Simulation summary

formula  space group  system  method  remark  result
A-type La₂O₃  -  interstitial hydrogen atom (Hᵢ), net spin 0 μB at charge +1 and 1 μB at charge 0  HISS  one charge is never the lowest (negative U); the carrier changes its orbital on the way; from an extrapolated curve; such barriers missed their lab check, and real ones can be far lower  classical thermal barrier for electron capture from the 1D configuration-coordinate model, starting charge state +1 0.08 eV; Marcus barrier for electron capture in charge state +1 0.09 eV
N-decorated O vacancy near the interface of amorphous HfO₂ on amorphous InGa₃Zn₂O₈  -  0.7 Å into the amorphous InGa3Zn2O8 from interface 1  HISS  one site in one model; the glass itself may hold the carrier; includes a wider rearrangement of the stack; the same calculation in HSE06 missed its lab check  (+3/+2) charge transition level above the a-InGa₃Zn₂O₈ VBM 2.91 eV; (+2/+1) charge transition level above the a-InGa₃Zn₂O₈ VBM 3.35 eV; (+1/-1) charge transition level above the a-InGa₃Zn₂O₈ VBM 3.28 eV
wurtzite AlN  P63mc  O on N's site next to a vacancy of Al, charge -1, spin 1/2, about C1 symmetry, nucleus: O with 3 Al at 1.81 to 1.82 Å, part of the defect, 3.56 Å from the atom with the most spin  DD-PBE0 on HSE06 geometries  -  ¹⁷O Fermi contact term 0.71 MHz; b(¹⁷O) in A∥ = a + 2b -0.31 MHz; oxygen-17 quadrupole coupling constant (QCC) 3.50 MHz; spin density integrated over the atom's Voronoi cell 0.001 electrons
O₃W  P2₁/c  boron on the oxygen site (B_O), on the 4e site with 2 W neighbours at a mean 1.91 Å  DD-RSH-CAM  a lower state may be missing; a less sure level; may be too shallow; an unsure finite-size correction  (+5/+4) transition level above the valence band 3.19 eV; (+5/+4) transition level below the conduction band 0.68 eV
gaseous MoCpBr2  -  name: dibromo(cyclopentadienyl)molybdenum  ωB97M-V//ωB97X-D3(BJ)  -  molybdenum 4d content of the orbital containing the added electron in the relaxed negative ion 77 %; carbon 2p content of the orbital containing the added electron in the relaxed negative ion 12 %; molybdenum 5s content of the orbital containing the added electron in the relaxed negative ion 8 %; r_rms of the extra electron's orbital in the relaxed anion 1.6 Å
reaction RuCp2(g) + SiCl4(g) + 7 H2(g) → RuSi(s) + 5 C2H4(g) + 4 HCl(g)  -  -  ωB97M(2) with measured sublimation enthalpies and rev-vdW-DF2's formation energy of the solid  the same calculation in ωB97M-V missed its lab check  change in enthalpy on reaction, ΔH, at 298 K 2.55 eV
corundum (Al₂O₃)  -  interstitial fluorine atom (Fᵢ)  r2SCAN with HSE06 band edges  a lower state may be missing; the host's gap may be too narrow; the carriers probably lie mostly on the host's atoms  (+2/+1) double donor level above the valence band 1.13 eV; (+2/+1) double donor level below the conduction band 6.98 eV; (+1/-1) transition level above the valence band 2.61 eV; (+1/-1) transition level below the conduction band 5.50 eV
aqueous conversion of [Mn(H3SiO4)(H2O)5]⁺ (octahedral, sextet, ligand bound by 1 O, protonated at O ×3) to [Mn(H3SiO4)(H2O)4]⁺ (trigonal bipyramidal, sextet, ligand bound by 1 O, protonated at O ×3)  -  balanced by liquid water; ligand, in any protonation state: silicate  PBE0-D3(BJ)/SMD//B3LYP-D4 with no outer waters  not checked against measurements  standard Gibbs energy difference (products − reactants) at 25 °C 2.2 kJ/mol
gas-phase reaction GaMe2(OMe) → GaHMe2 + HCHO  -  -  r2SCAN-D4//PBE0-D3(BJ)  not checked against measurements; the saddle lies below the separated products  enthalpy of activation at 298 K (one step) 138.6 kJ/mol
O vacancy with added F near the interface of SiO2 on the polar faces of GaN  -  0.7 Å into the amorphous SiO2 from interface 1, the Ga face, (0001), of GaN against SiO2  TASK  one site in one model; one charge is only metastable; the same calculation in HSE06 missed its lab check  trap energy ET − EV for the 0/-1 transition, with respect to the GaN valence band 3.14 eV
polar Pca2₁ phase of HfO₂ with 6.25 cat.% Si  -  (001) film at 0% biaxial strain, one quasi-random Hf30Si2O64 cell  GGA-PBEsol  not checked against measurements  a-axis length 5.265 Å; b-axis lattice parameter 4.988 Å; c-axis lattice parameter 5.015 Å
second intermediate in the aqueous cleavage of the Si-O bond of Si(OH)2-O in the ring Si(OH)2O(SiH2O)3 (a cluster model of SiO2) by H3PO4  -  3 further explicit waters, etchant at 1 mol/L, associative path; at this point: adduct  ωB97M-V/SMD//B3LYP-D4  -  WBI of the Si–O bond to the leaving group 0.31; partial charge on the central Si from IAO population analysis 1.88 e; IAO partial charge of the leaving oxygen atom -0.84 e
a shorted capacitor of wurtzite Al0.67Sc0.33N (0001) between N-ended ZrN(111) electrodes  -  8 cation planes thick, ordered alloy with zigzag chains of the rarer cation, rock-salt ZrN strained to fit the film, abrupt single-domain model  PBEsol on r2SCAN+rVV10 geometries  the same calculation in HSE06 missed its lab check; an electrode reconstructed  electron SBH at the interface on the tail side of the polarization vector 1.76 eV; electron Schottky barrier height with polarization pointing toward the interface 1.07 eV; p-type SBH (polarization away from the interface) 0.88 eV; depth of the valence-band maximum below the electrode Fermi level (P toward the interface) 1.57 eV
initially unpassivated NiAl(110) with hydrogen adsorbed to an areal density of 13.0 atoms/nm²  -  0.92 nm² cell  r2SCAN+rVV10  from a provisional projection  mean H-Ni ICOHP (added H bonded to 1 Al and 1 Ni) -1.68 eV; mean H-Ni bond order ICOBI (added H bonded to 1 Al and 1 Ni) 0.23; mean H-Al ICOHP (added H bonded to 1 Al and 1 Ni) -3.34 eV; mean H-Al bond order ICOBI (added H bonded to 1 Al and 1 Ni) 0.45
rutile TiO₂ with 1 Ti replaced by Al and 1 O by F in a supercell of 8 formula units  -  lowest arrangement found, (110) film clamped to the lattice of SnO2, space group P1, the ideal rutile cell's axes a ≤ b, single domain at 0 K and fixed strain  r2SCAN+rVV10 with PBEsol's Born charges and ε∞  this method missed its lab check; the cell is polar, so this may be a frozen ferroelectric's response; undoped rutile TiO2 comes out much too soft  cross-plane relative permittivity εr from the D–E chord between ±1 MV/cm 40.4; induced OOP polarization at 1 MV/cm (dielectrically stiffer sense) 3.40 μC/cm²; out-of-plane Wst at 1 MV/cm (stiffer field polarity) 1.69 J/cm³
BN  F4̄3m  fluorine on the nitrogen site (F_N), neutral, 1e20 defects/cm³  PBEsol (partly with r2SCAN force constants) + T-matrix and Boltzmann transport  the same calculation in r2SCAN missed its lab check; from a small supercell, whose images affect the defect strongly; rough, as a distortion around the defect is nearly unstable  average phonon-defect scattering rate at 3 THz due to the mass difference only 0.0037 ns⁻¹; average phonon-defect scattering rate at 4 THz due to the mass difference only 0.012 ns⁻¹; average phonon-defect scattering rate at 6 THz due to the mass difference only 0.069 ns⁻¹; average phonon-defect scattering rate at 8 THz due to the mass difference only 0.25 ns⁻¹; average phonon-defect scattering rate at 12 THz due to the mass difference only 2.1 ns⁻¹; average phonon-defect scattering rate at 16 THz due to the mass difference only 9.2 ns⁻¹